intermetallic Mg<sub>4</sub>Cu<sub>3</sub> [I4/mmm]
functional: r2SCAN meta-GGA
remark: metallic, and in good metals electrons carry most of the heat
bulk over shear modulus: 1.61
longitudinal sound speed: 5.24 km/s
transverse sound speed: 3.05 km/s
mean sound speed: 3.39 km/s
Debye temperature: 396 K
minimum lattice thermal conductivity: 0.97 W/(m K)

Na2ZrSe3 [C2/m]
functional: r2SCAN meta-GGA
bulk over shear modulus: 1.51
longitudinal sound speed: 4.13 km/s
transverse sound speed: 2.45 km/s
mean sound speed: 2.71 km/s
Debye temperature: 280 K
minimum lattice thermal conductivity: 0.60 W/(m K)